Calculated properties

crystal; space group; functional; remark; result
RbScS2O8; P-3m1; DFT-LDA; doubtful; hole mass (harmonic mean over directions) 3.103 m_e
Rb₂KI₃; P-3m1, no. 164; DFT (r2SCAN); -; hole mass (harmonic mean over directions) 1.187 m_e
CaCd3ZnTe5; R3m; SOGGA; -; hole mass (harmonic mean over directions) 0.335 m_e
Na₂LiSe₃; Cm, no. 8; PBEsol+D3(BJ); -; hole mass (harmonic mean over directions) 1.115 m_e
SiPtO4; P2/m; DFT (PBEsol); -; "hole mass (harmonic mean over directions) 1.098 m_e; shear modulus (Hill average) 122.2 GPa; Young's modulus (Hill average) 318.8 GPa; Poisson's ratio (Hill average) 0.304; longitudinal speed of sound in a polycrystal 7.144 km/s"
CdZn₃S₂Te₂; Pm, no. 6; AM05+U; -; hole mass (harmonic mean over directions) 0.262 m_e
Pb₆SiO₈; F-43m, no. 216; DFT (PBEsol); -; "hole mass (harmonic mean over directions) 2.088 m_e; shear modulus (Hill average) 21.26 GPa; Young's modulus (Hill average) 53.25 GPa; elastic constant C11 55.70 GPa; elastic constant C12 25.90 GPa"
Al₄NPSbAs; I-4, no. 82; MN15-L; -; hole mass (harmonic mean over directions) 0.832 m_e
HfZrTiSeS5; Cm; OFR2; -; hole mass (harmonic mean over directions) 0.312 m_e
KRb₂F₃; I4/mmm, no. 139; DFT-LDA; doubtful: it relaxed to a cell whose proportions differ from the given one's by over 8%; hole mass (harmonic mean over directions) 4.192 m_e
Sr₂Ca₄Te₃Se₃; C2/m, no. 12; MS0; -; "hole mass (harmonic mean over directions) 0.437 m_e; energy of mixing from SrCa2Te3 and SrCa2Se3 in the Immm structure 25.43 meV/atom"
K₂CdSnCl₆; R-3, no. 148; HISS+SOC; -; "hole mass (harmonic mean over directions) 0.852 m_e; shear modulus (Hill average) 9.10 GPa; Young's modulus (Hill average) 24.60 GPa; elastic constant C11 46.78 GPa; elastic constant C12 26.91 GPa; elastic constant C13 20.05 GPa"
MgBi₂O₆; P-31m, no. 162; EV93; doubtful; hole mass (harmonic mean over directions) 4.274 m_e
Mg₂Sb₃As; C2, no. 5; DFT (r2SCAN); doubtful; hole mass (harmonic mean over directions) 0.329 m_e
Li₂TeF₆; P-31m, no. 162; DFT (r2SCAN); -; hole mass (harmonic mean over directions) 1.415 m_e
InGa₂Al₃As₄Bi₂; Cm, no. 8; hybrid DFT (HSE06); doubtful: the gap is so narrow that the bands may be inverted; hole mass (harmonic mean over directions) 0.098 m_e